Experiment gives CrN (Fm-3m) a formation enthalpy of -29.8 kcal/mol (298 K). Calculations on rock-salt CrN (Fm-3m) with MACE-MPA-0 (machine-learned potential) (remark: not the ground state) yield a formation enthalpy of -0.4 eV per atom.
With LAK, we obtain for 3R-MoSSe (remark: doubtful: it includes the strain energy of another functional's geometry) a formation enthalpy of -0.8 eV per atom.
Calculations on Ta2AsP (Cm) with GGA-PBE yield a formation enthalpy of -0.7 eV per atom.
Calculations on W2SSe3 (P-3m1) with optB88-vdW (remark: doubtful: it includes the strain energy of another functional's geometry) yield a formation enthalpy of -0.6 eV per atom.
Calculations on Sc2In2AlGaN6 (Cm) (1 + 1 superlattice) with GGA-PBEsol (remark: doubtful: it includes the strain energy of another functional's geometry) yield a formation enthalpy of -0.9 eV per atom.
With r²SCAN, we obtain for Li2AgBi (F-43m) a formation enthalpy of -0.4 eV per atom.
Calculations on LaSiGe (I-4m2) (1 + 1 superlattice) with r²SCAN yield a formation enthalpy of -0.7 eV per atom.
Calculations on Mo1 Ni6 Sn1 (Pmm2, #25) (periodic 1/1 multilayer) with r²SCAN yield a formation enthalpy of -0.1 eV per atom.
With r²SCAN, we obtain for Ge1 Si1 V1 (F222, #22) a formation enthalpy of -0.2 eV per atom.
Calculations on Bi1 Na1 Te2 (P3m1, #156) with r²SCAN yield a formation enthalpy of -0.5 eV per atom.
Calculations on a sheet of CdCl2 with SCAN (remark: doubtful: it includes the strain energy of another functional's geometry) yield a formation enthalpy of -1.3 eV per atom.
With GGA-PBEsol, we obtain for HfTiPdZn (P4/mmm) (2 + 2 superlattice) a formation enthalpy of -0.4 eV per atom.
With GGA-PBE, we obtain for As1 C1 Cs1 Sc2 (P4mm, #99) (remark: doubtful: it includes the strain energy of another functional's geometry) a formation enthalpy of -0.5 eV per atom.
With r²SCAN, we obtain for Cd2 Hg2 S3 Se1 (Pmm2, #25) (periodic 2/2 multilayer) (remark: doubtful: it includes the strain energy of another functional's geometry) a formation enthalpy of -0.5 eV per atom.
Calculations on ordered CdS$_{0.5}$Te$_{0.5}$ (P$\bar{4}$m2, #115) with SCAN (remark: doubtful: it includes the strain energy of another functional's geometry) yield a formation enthalpy of -0.6 eV per atom.
Calculations on B1 In1 N2 (P3m1, #156) with GGA-PBE yield a formation enthalpy of 0.2 eV per atom.
Calculations on Ag2 Au2 Pt1 (P2/c, #13) (periodic 2/2 multilayer) with GGA-PBE yield a formation enthalpy of 0.0 eV per atom.
With PBE+rVV10L, we obtain for Br1 Cl1 Pd1 (P2/c, #13) (periodic 2/2 multilayer) (remark: doubtful: it includes the strain energy of another functional's geometry) a formation enthalpy of -0.5 eV per atom.
Calculations on Ag1 Au1 Cu2 Sn2 (P4/mmm, #123) (periodic 2/2 multilayer) with MACE-MPA-0 (machine-learned potential) yield a formation enthalpy of 0.0 eV per atom.
With GGA-PBE, we obtain for Co1 Ge2 Ni1 Pd2 Si2 (Pm, #6) (periodic 1/1 multilayer) (remark: doubtful: it includes the strain energy of another functional's geometry) a formation enthalpy of -0.4 eV per atom.
Calculations on Mo1 S2 Se2 W1 (P3m1, #156) (periodic 4/4 multilayer) with MS2 (remark: doubtful: it includes the strain energy of another functional's geometry) yield a formation enthalpy of -0.7 eV per atom.
With GGA-PBE, we obtain for Br1 I1 P2 Ti4 (P$\bar{6}$m2, #187) (periodic 1/1 multilayer) a formation enthalpy of -0.7 eV per atom.
Calculations on Ge1 S3 Se1 Sn1 (P3m1, #156) (periodic 1/1 multilayer) with DFT-LDA (remark: doubtful: it includes the strain energy of another functional's geometry) yield a formation enthalpy of -0.3 eV per atom.
Calculations on Ni2InSb (Pmn21) with r²SCAN (remark: doubtful: it includes the strain energy of another functional's geometry) yield a formation enthalpy of -0.2 eV per atom.